{"compound": "Cu₂O₃", "space_group": "Fdd2", "method": "HSE06 with spin–orbit coupling", "Seebeck coefficient at zero doping and 900 K with 1/τ(E) ∝ DOS(E) [uV/K]": -870}